With r2SCAN, we obtain for Ag diffusion along the coincidence interface of Cu(111) with N-terminated wurtzite AlN(000-1) (matched at 13:9 surface cells, rotated by 13.9°, AlN strained by -2.2% and -2.2%) (remark: this method missed its lab check; an idealized interface; the cell's two interfaces act on each other across the thin layer) an energy of Ag in the substitutional position above its ground-state configuration there of 0.02 eV, an energy of the Ag_Cu–V_Cu pair relative to the most stable Ag state there of 0.32 eV and a ΔE of the Ag interstitial or interstitialcy vs. the most stable Ag configuration there of 0.00 eV.